Simulation summary

Sc3AsS2 [P-3m1] | rev-vdW-DF2 | calculated band gap 0.00 eV
K2PbBr4 [No. 12] | optPBE-vdW (remark: doubtful: it relaxed to a cell whose proportions differ from the given one's by over 8%) | energy of formation -1.68 eV per atom